DFT results

With PET-MAD-S 1.6 (machine-learned potential), we obtain for Pb3SnTe4 [Cmmm] an atomic volume of 35 A^3/atom.